Formula, Symmetry, Case, Functional, Calculated maximum bandgap in the neighbourhood of the Fermi energy [eV], Calculated E_gap (HOMO-LUMO) [eV]
GaAl5P5As, "Pm, No. 6", "germanium atom occupying a phosphorus lattice site (site 3 of 5), 1 in 10", PBEsol, 0.562, 0.000